With PET-MAD-S 1.6 (machine-learned potential), we obtain for CdHg₄S₂Se₃ [Cm] an arithmetic mean of the Voigt and Reuss shear moduli of 13.48 GPa, a Hill-averaged Young's modulus of 37.09 GPa, a highest phonon frequency at q = 0 for the cell used in the calculation of 264.1 cm-1, an energy of mixing ΔE_mix (reference states: Cd₅S₂Se₃ and Hg₅S₂Se₃, both in space group Cm) of -4.048 meV/atom, a ν_VRH of 0.375 and a speed of sound (longitudinal, polycrystalline) of 3.068 km/s.

With hybrid DFT (HSE06), we obtain for a substitutional Zn impurity at the Cd site in MgCdSn₂As₄ [I4̄] (substituted fraction x = 1/8) a calculated largest spacing between adjacent energy levels near the Fermi level of 0.874 eV and a calculated energy of the lowest unoccupied state relative to the highest occupied state of 0.874 eV.

With hybrid DFT (HSE06), we obtain for YScZn₆ [P4/mmm] a N(E) within ~0.4 eV of EF of 0.260 states/eV per atom.

Calculations on a (100) film of Hf3Al2 (about 11 Å thick, with Ga for the outermost Al) with DFT (r2SCAN) yield a N(E) within ~0.2 eV of EF of 0.964 states/eV per atom.

With DFT-PBEsol, we obtain for a neutral Sn monovacancy (site 1 of 5) in PdAu₃Cu₃Sn₅ [Cm] (36-atom cell, chemical potentials of the pure elements) (remark: doubtful: a label or description may not fit the structure that was computed) a defect formation energy of 1.56 eV.

Calculations on a neutral interstitial N atom in CaYTeSe [R3m] (28 atoms per supercell) with WC yield a N(E) within ~0.4 eV of EF of 0.302 states/eV per atom.

With hybrid DFT (HSE06), we obtain for a neutral Zn monovacancy (site 6 of 6) in Zn₃S₂Se [Pm] (24 atoms per supercell) a calculated largest spacing between adjacent energy levels near the Fermi level of 2.863 eV and a calculated energy of the lowest unoccupied state relative to the highest occupied state of 0.000 eV.

With DFT (r2SCAN), we obtain for a neutral interstitial H atom in Au₄Al [I4/m] (in the gold-rich limit, using a cell of 25 atoms) (remark: doubtful: it includes the strain energy of another functional's geometry) a defect formation energy of 0.98 eV.

With DFT (r2SCAN), we obtain for BaAu₁₂ [C2/m] (remark: doubtful) a N(E) within ~0.4 eV of EF of 0.229 states/eV per atom.

Calculations on Cd₃HgSe₂Te₂ [Amm2] with hybrid DFT (HSE06) yield a calculated largest spacing between adjacent energy levels near the Fermi level of 0.835 eV and a calculated energy of the lowest unoccupied state relative to the highest occupied state of 0.835 eV.

With DFT (r2SCAN), we obtain for Mo substituting for Cu in chalcopyrite CuAlS2 [I-42d] (1 in 8) a lattice parameter along the a axis of 5.337 angstrom, a cell length c of 10.52 angstrom, a ⟨d⟩ from the doped site to its 4 NNs of 2.502 angstrom and a relative change in volume per atom of 1.990 %.

With rSCAN, we obtain for NbV₂ [Fd3̄m] a N(E) within ~0.4 eV of EF of 1.282 states/eV per atom.

Experiment gives V (bcc, Im-3m) a work function of 4.3 eV (photoelectric emission). Calculations on the (001) surface of V [Im-3m] (8.9 Å film) with DFT-PBEsol yield a vacuum work function of 3.86 eV.

Calculations on the (110) surface of ScHfIrPd [F-43m] (9.2 Å film) with HISS+SOC (remark: doubtful: it includes the strain energy of another functional's geometry) yield a surface energy σ of 1.58 J m⁻².

With DFT (LDA), we obtain for CsRbCa2Bi2 [P4mm] a stiffness matrix element C44 of 5.59 GPa, a ν_VRH of 0.294, a speed of sound (longitudinal, polycrystalline) of 2.571 km/s, a vt (polycrystal) of 1.388 km/s and a Debye temperature ΘD from the average sound velocity of 133.8 K.

Calculations on a neutral Pb vacancy (next to 5 S) in Pb6S4SeTe [Cm] (36-atom cell, from the pure elements) with r²SCAN+rVV10 yield a defect formation energy of 2.96 eV.